DFT results

Formula; Symmetry; Case; Functional; Result
In5GaAs3Sb3; No. 25; -; r2SCAN meta-GGA; maximum distance from As to its first-shell neighbors 2.674 Å
molybdenum diarsenide; No. 36; at 3 GPa; r2SCAN meta-GGA; "maximum distance from As to its first-shell neighbors 2.596 Å; relative change in volume ΔV/V_0 -1.886 %"